First-principles data

| Crystal | Space group | Functional | Result |
|---|---|---|---|
| Zn$_{2}$In$_{3}$ | P6$_{3}$/mmc | r²SCAN | density of states at the Fermi energy 0.32 per eV per atom |
| AuSn$_{6}$Se$_{3}$S$_{2}$ | C2/m | r²SCAN+rVV10 | V$_{zz}$ at the S nucleus -0.20 ×10²¹ V/m²; η of the EFG at S 0.40; S quadrupolar coupling magnitude 0.332 MHz; S NQR frequency ν$_{NQR}$ (highest line) 0.171 MHz |
| Zn$_{4}$B$_{2}$S$_{6}$O$_{25}$ | P-3 | r²SCAN | Pugh's ratio B/G 1.75; longitudinal wave velocity 5.80 km/s; transverse speed of sound 3.31 km/s; average speed of sound 3.67 km/s; T$_{Debye}$ 488 K; minimum lattice thermal conductivity κ$_{min}$ 1.4 W/(m K) |
| LuScO$_{3}$ | P6$_{3}$cm | r²SCAN | linear pressure coefficient of E$_{g}$ -3.1 meV/GPa; theoretical bandgap volume deformation potential α$_{V}$ 0.52 eV; theoretical hydrostatic deformation potential of the lowest direct gap (dE/d ln V) 0.52 eV; K 168 GPa |
| cubic perovskite LiBaH$_{3}$ | - | r²SCAN | ⟨V$_{Bader}$⟩(Li) 3.4 Å3; ⟨V$_{Bader}$⟩(Ba) 25.4 Å3; ⟨V$_{Bader}$⟩(H) 11.7 Å3 |
| CrSnO$_{2}$ | R-3m | r²SCAN+U | Re ε$_{r}$ at 633 nm wavelength -5.1; ε$_{2}$ at 633 nm 1.8 |
| YCoAl | Pnma | r²SCAN | ⟨V$_{Bader}$⟩(Y) 15.6 Å3; ⟨V$_{Bader}$⟩(Co) 24.5 Å3; ⟨V$_{Bader}$⟩(Al) 13.8 Å3 |
| LaCu2InO4 | P-3m1 | r²SCAN | ΔH$_{f}$ -1.81 eV per atom |
| NbMnGaC | P-3m1 | r²SCAN | ⟨V$_{Bader}$⟩(Nb) 13.4 Å3; ⟨V$_{Bader}$⟩(Mn) 10.2 Å3; ⟨V$_{Bader}$⟩(Ga) 18.0 Å3; ⟨V$_{Bader}$⟩(C) 10.4 Å3 |
| La$_{3}$Zn$_{2}$Ga | P4/mmm | r²SCAN | 450 nm reflectance 63 %; 550 nm reflectance 62 %; 633 nm reflectance 59 %; 650 nm reflectance 59 % |
| MgHfZr | P4/nmm | r²SCAN | wavelength of the reflectance dip 420 nm; reflectance at the local minimum of the reflection spectrum 51 % |
| CoNiB$_{2}$ | Amm2 | r²SCAN | maximum local spin magnetic moment μ$_{spin}$ within a sphere 0.65 Bohr magnetons |
| Mg$_{12}$Ag$_{2}$Ga$_{5}$ | C2/m | r²SCAN | mean Bader charge on magnesium atoms 1.35 e; mean Bader charge on silver atoms -3.15 e; mean Bader charge on gallium atoms -1.99 e |
| Fe6Si5 | C2/m | r²SCAN | iron 3d density of states at the Fermi energy per eV per iron atom 0.68; silicon 3p density of states at the Fermi energy per eV per silicon atom 0.15 |
| HfCu$_{2}$Zn$_{5}$ | Immm | r²SCAN | N(E$_{F}$) including spin-orbit coupling 0.27 per eV per atom; E$_{coh}$ (SOC) 2.78 eV per atom |
| ScHf4TaGe4 | P4/m | r²SCAN | theoretical band gap with SOC 0.00 eV |
| (N$_{2}$)(AsF$_{5}$) | P1 | r²SCAN+rVV10 | theoretical direct gap E$_{g}$^dir 6.46 eV |
| NaCa$_{2}$LaO$_{4}$ | P2/m | r²SCAN | La 5d orbital occupancy per atom 1.3; mean energy of the filled lanthanum 5d states measured from the valence band edge -1.95 eV; La 4f orbital occupancy per atom 0.3; mean energy of the filled lanthanum 4f states measured from the valence band edge -1.04 eV; O 2p orbital occupancy per atom 5.2; mean energy of the filled oxygen 2p states measured from the valence band edge -1.29 eV |
| CaScAu$_{4}$ | P4/mmm | r²SCAN | mean imaginary dielectric constant ε₂ due to interband transitions at wavelengths of 800 to 2500 nm 17 |
| Hf$_{2}$Pt$_{9}$Ge | P4/mmm | r²SCAN | perceptual lightness L* 80; a* (CIELAB colour) 1; CIELAB b* -1; C*$_{ab}$ 2 |
| SrLaAgS$_{3}$ | Pnma | r²SCAN+rVV10 | cell volume per atom 24.6 Å3/atom |
| YOAt | P4/nmm | r²SCAN shifted to the HSE06 gap + spin-orbit coupling | index of refraction at 589 nm for light polarized perpendicular to the c-axis 2.47; refractive index along the c axis at 589 nm 2.26 |
| Ba$_{2}$Pt$_{3}$IrO$_{12}$ | C2/m | r²SCAN | barium 5d density of states at the Fermi energy per eV per barium atom 0.056; platinum 5d density of states at the Fermi energy per eV per platinum atom 0.42; iridium 5d density of states at the Fermi energy per eV per iridium atom 0.44; oxygen 2p density of states at the Fermi energy per eV per oxygen atom 0.23 |
| Ba$_{2}$LaUO$_{6}$ | R-3 | r²SCAN+U | shortest U–O distance 2.16 Å; shortest La–O distance 2.40 Å; shortest Ba–O distance 2.67 Å |